MACE-MPA-0 (machine-learned potential) predicts that ZrHf₂O₆ (space group C222) (remark: without LO-TO splitting) has a highest Γ-point phonon frequency of 887 cm⁻¹.